Simulation summary

alpha-Zn3P2, +0.8% uniaxial strain along [100] by PBE → calculated minimum direct band gap 0.275 eV; vs observed: unstrained Zn3P2 (P42/nmc): band gap = 1.5 eV
NbTaO5 (No. 11), +2.4% uniaxial strain along [010], other dimensions held by PBE → calculated minimum direct band gap 2.007 eV
beta-AlCuO2 by HSE06 → calculated minimum direct band gap 2.147 eV
CdZn3S2Te2 (Cmm2), -1% biaxial strain in the (010) plane by PBE → calculated minimum direct band gap 0.680 eV